crystal  system  theory  remark  initial-state Zn 1s binding-energy shift (relative to its element's mean in the defect-free film) [eV]  initial-state Zn 1s binding-energy shift (relative to the same atom without the defect) [eV]
a-InGaZnO (In:Ga:Zn = 2:3:1)  Zn atom (bonded to 4 O; 3.79 Å from the defect) at an O vacancy with one H 4.2 Å away (charge -1; as H on metal; the missing O was bonded to 2 In and 2 Ga; the metals nearest to the vacant site are In at 1.6 Å, Zn at 1.8 Å, Ga at 1.9 Å, Ga at 3.1 Å and Ga at 3.6 Å)  DFT-r2SCAN  not checked against measurements; a learned potential made the glass; it may ionize in a larger cell; metals trap two of the electrons, and in HSE06 such forms are almost never as stable as charge +1; without the cell's charged background, about 0.2 eV higher per unit of positive charge; with the core hole its sign may differ  0.16  0.07
amorphous Ga-Zn oxide (Ga:Zn = 1:2)  Zn atom (neighbours O at 1.88 and 1.98 Å; H at 1.53 Å; nearest metal Zn at 3.15 Å; 1.53 Å from the defect) at an O vacancy with one H 2.4 Å away (charge -1; as H on metal; the missing O was bonded to 1 Ga and 3 Zn; the metals nearest to the vacant site are Zn at 1.6 Å, Ga at 1.8 Å, Zn at 2.0 Å, Zn at 2.5 Å and Zn at 3.5 Å)  DFT-r2SCAN  not checked against measurements; a learned potential made the glass; metals trap two of the electrons, and in HSE06 such forms are almost never as stable as charge +1; without the cell's charged background, about 0.2 eV higher per unit of positive charge; with the core hole its sign may differ  0.46  0.22
a-InGaZnO (In:Ga:Zn = 1:1:2)  Zn atom (bonded to 4 O; 3.89 Å from the defect) at an O vacancy with one H 2.1 Å away (charge -1; as H on metal; the missing O was bonded to 2 Ga and 1 Zn; the metals nearest to the vacant site are Ga at 1.4 Å, Ga at 1.4 Å, Zn at 2.1 Å, In at 3.1 Å and Zn at 3.1 Å)  DFT-r2SCAN  not checked against measurements; a learned potential made the glass; metals trap two of the electrons, and in HSE06 such forms are almost never as stable as charge +1; without the cell's charged background, about 0.2 eV higher per unit of positive charge; with the core hole its sign may differ  -0.19  0.05
amorphous In-Ga-Zn oxide (In:Ga:Zn = 1:3:6)  Zn atom (neighbours O at 1.89, 2.04 and 2.06 Å; H at 1.66 Å; nearest metal Zn at 2.68 Å; 1.66 Å from the defect) at an O vacancy holding one H (charge +1; as H on metal; the missing O was bonded to 4 Zn; nearest metals Zn at 2.0 Å, Zn at 2.0 Å, Zn at 2.9 Å, Zn at 2.9 Å and Zn at 3.3 Å)  DFT-r2SCAN  not checked against measurements; a learned potential made the glass; without the cell's charged background, about 0.2 eV higher per unit of positive charge; with the core hole its sign may differ  0.96  0.51